Ba2Ge4In3Mg (P-4m2, #115) by r²SCAN (remark: metallic, and in good metals electrons carry most of the heat) => bulk-to-shear modulus ratio 2.66, longitudinal sound velocity v_L 3.51 km s⁻¹, shear-wave speed c_s 1.75 km s⁻¹, average sound velocity 1.97 km s⁻¹, Debye temperature (Θ_D) 196 K, minimum lattice thermal conductivity 0.44 W/m·K